Relaxed structures from a DFT study of the gas-phase abstraction ZrCl4 + GeH3 → ZrCl3 + GeH3Cl

They can include metastable forms and fragments. Learned potentials proposed many of the starting structures.

The reactants' complex (4 Cl, 1 Ge, 3 H and 1 Zr atoms, doublet), relaxed in ωB97X-D3(BJ):
9
pbc="F F F"
Zr -0.51 0.988 -0.896
Cl -2.415 -0.066 -0.057
Cl 0.822 -0.377 -2.239
Cl 0.676 2.218 0.691
Cl -1.344 2.596 -2.358
Ge 0.583 -1.127 1.022
H 0.105 -2.472 0.464
H 2.106 -0.967 0.983
H -0.024 -0.793 2.389
